{"compound": "a free-standing (001) film of 10 cation layers cut from anatase (I41/amd) TiO2", "system": "bare", "method": "r2SCAN+rVV10", "remark": "not checked against measurements; these methods wrongly put other TiO2 phases below rutile", "relative energy with respect to the bulk rutile phase (P42/mnm) [meV per cation]": 237.3, "parent-crystal energy referenced to the bulk P42/mnm rutile phase [meV per cation]": -4.3}